Computed values

MS0 gives a (100)-oriented surface of tetragonal uranium oxide selenide in P4/nmm (d_slab = 7.6 Å) a largest spin moment on one atom of 2.255 μB.
HSE12 gives a (001)-oriented surface of monoclinic AgCr₂S₄ in C2/m (d_slab = 10.5 Å) a largest spin moment on one atom of 2.840 μB.